Calculated properties

Task: estimate the r2SCAN meta-GGA result for tetragonal Ca$_{2}$La$_{2}$Rh in P4/mmm, tetragonal.
Answer: enthalpy of formation -0.33 eV/atom

Task: estimate the BLYP result for rhombohedral La$_{6}$MoS$_{12}$ in R$\bar{3}$, rhombohedral (remark: doubtful: it includes the strain energy of another functional's geometry).
Answer: enthalpy of formation -1.81 eV/atom

Task: estimate the GGA-PBEsol result for triclinic BaCu$_{2}$TiS$_{3}$Se in P1, triclinic.
Answer: enthalpy of formation -1.11 eV/atom

Task: estimate the GGA-PBEsol result for Zr4InGa in I422.
Answer: enthalpy of formation -0.33 eV/atom

Q: What does revTPSS give for VWCuPt in Pmmm?
A: The enthalpy of formation is -0.06 eV/atom.

Q: What does PET-MAD-S 1.6 (machine-learned potential) give for orthorhombic ordered Zn$_{0.25}$Cd$_{0.75}$Te in Pmm2, orthorhombic?
A: The enthalpy of formation is -0.58 eV/atom.

Q: What does r2SCAN+D3(BJ) give for triclinic ZrAuCl$_{6}$ in P$\bar{1}$, triclinic?
A: The enthalpy of formation is -1.41 eV/atom.

Task: estimate the r2SCAN meta-GGA result for monoclinic ordered Sc$_{0.5}$Al$_{0.5}$N in P2/m, monoclinic.
Answer: enthalpy of formation -1.74 eV/atom

Q: What does SCAN+rVV10 give for Ag3AuS2 in R-3m?
A: The enthalpy of formation is -0.08 eV/atom.

Q: What does HSE06 hybrid DFT give for Ta2Ga in P63/mmc?
A: The enthalpy of formation is -0.19 eV/atom.

Task: estimate the GGA-PBEsol result for orthorhombic CaSn$_{2}$Te$_{3}$ in Immm, orthorhombic.
Answer: enthalpy of formation -0.72 eV/atom

Task: estimate the r2SCAN meta-GGA result for tetragonal Ba$_{2}$GaO$_{3}$Cl in P4/nmm, tetragonal.
Answer: enthalpy of formation -2.66 eV/atom

Task: estimate the AM05 result for orthorhombic Ti$_{4}$CoCuAl$_{4}$ in Amm2, orthorhombic (remark: doubtful: it includes the strain energy of another functional's geometry).
Answer: enthalpy of formation -0.39 eV/atom

Q: What does HSE06 hybrid DFT give for rhombohedral CoPdGe$_{4}$ in R$\bar{3}$m, rhombohedral?
A: The enthalpy of formation is -0.10 eV/atom.

Task: estimate the r2SCAN+D3(BJ) result for Y4TeSe3At4 in Cm.
Answer: enthalpy of formation -1.82 eV/atom

Task: estimate the r2SCAN meta-GGA result for rhombohedral Ga$_{5}$P$_{2}$AsSb$_{2}$ in R3m, rhombohedral.
Answer: enthalpy of formation -0.32 eV/atom